With DLPNO-CCSD(T)/CBS//B3LYP-D4 plus ωB97M-V/SMD solvation, we obtain for the aqueous cleavage of the Al-N bond of [Al(OH)3-NH2]⁻ (a cluster model of AlN in an alkali) by acid hydrolysis with H3O⁺ (3 further explicit waters, etchant at 1 mol/L, hydrolysis) (remark: this method missed its lab check; the change with temperature is unreliable; the metal has fewer neighbors than in many solids, so may react far more easily than its film; the metal may hold too few waters; ωB97M-V's barriers on metals are below measured ones) a log10 of the Eyring rate per bond in s⁻¹ (80 °C, 1 mol/L of etchant) of 8.5 and a log10 of the Eyring rate per bond in s⁻¹ (160 °C, 1 mol/L of etchant) of 9.5. Calculations on the aqueous Al(OH)2(H2O)-OAl(OH)2(H2O) + NH3 reaction (Al–O cleavage, Al2O3 cluster model) (3 additional explicit waters, etchant concentration 1 mol/L, via initial coordination of the entering group to the metal) with PBE0-D3(BJ)/SMD//B3LYP-D4 (remark: this method missed its lab check; the change with temperature is unreliable; the metal has fewer neighbors than in many solids, so may react far more easily than its film; the metal may hold too few waters; ωB97M-V's barriers on metals are below measured ones; forms with a further bridge, which can be much lower, were left out) yield a log10 of the Eyring rate per bond in s⁻¹ (80 °C, 1 mol/L of etchant) of 4.8. With DLPNO-CCSD(T)/CBS//B3LYP-D4 plus ωB97M-V/SMD solvation, we obtain for water-induced Si–Si bond scission in the SiH2(OH)-SiH2F cluster model of silicon in aqueous solution (associative reaction in pure water with 3 more waters included explicitly) (remark: this method missed its lab check; the change with temperature is unreliable) a log10 of the Eyring rate per bond in s⁻¹ (80 °C, in pure water) of -5.9 and a log10 of the Eyring rate per bond in s⁻¹ (160 °C, in pure water) of -4.1. Calculations on the wet-etch reaction in which aqueous H2F3⁻ breaks the Ge-Ge bond of germanium modeled as a GeH2(GeH3)-GeH3 cluster (3 extra explicit H2O, [etchant] = 1 M, direct route, no adduct) with PBE0-D3(BJ)/SMD//B3LYP-D4 (remark: this method missed its lab check; the change with temperature is unreliable; ωB97M-V's barriers for Ge and SiGe are far above those from measured etch rates) yield a log10 of the Eyring rate per bond in s⁻¹ (80 °C, 1 mol/L of etchant) of -11.6. Calculations on the aqueous cleavage of the Si-Cl bond of SiCl(OH)2-Cl by water (3 further explicit waters, in pure water, associative path) with DLPNO-CCSD(T)/CBS//B3LYP-D4 plus ωB97M-V/SMD solvation (remark: this method missed its lab check; the change with temperature is unreliable) yield a log10 of the Eyring rate per bond in s⁻¹ (80 °C, in pure water) of 5.9 and a log10 of the Eyring rate per bond in s⁻¹ (160 °C, in pure water) of 5.7. With LC-ωPBE-D3(BJ)/SMD//B3LYP-D4, we obtain for Si–H bond oxidation in SiH3-H by aqueous H2O2 (3 extra explicit waters, c(etchant) = 1 mol/L, oxidation in one step) (remark: this method missed its lab check; the change with temperature is unreliable) a log10 of the Eyring rate per bond in s⁻¹ (80 °C, 1 mol/L of etchant) of -11.9. With r2SCAN-D4/SMD//B3LYP-D4, we obtain for the Si–N bond-breaking reaction between HF2⁻ and a cluster mimicking silicon nitride (Si(NHSiH3)(OH)2-NHSiH3) under aqueous conditions (3 added explicit waters, c(etchant) = 1 mol/L, along the associative path) (remark: this method missed its lab check; the change with temperature is unreliable; ωB97M-V's Si-N barriers are far below those from measured etch rates) a log10 of the Eyring rate per bond in s⁻¹ (80 °C, 1 mol/L of etchant) of 4.0. With ωB97M-V/C-PCM//B3LYP-D4, we obtain for the aqueous cleavage of the Si-O bond of Si(OH)-O at a corner of the prism Si6O9, on the edge between its two triangles, whose other corners bear H (a cluster model of SiO2) by acid hydrolysis with H3O⁺ (3 further explicit waters, etchant at 1 mol/L, associative path) (remark: this method missed its lab check; the change with temperature is unreliable; probably too high, as the hydronium must stay beside the bond) a log10 of the Eyring rate per bond in s⁻¹ (80 °C, 1 mol/L of etchant) of -3.3 and a log10 of the Eyring rate per bond in s⁻¹ (160 °C, 1 mol/L of etchant) of -2.1.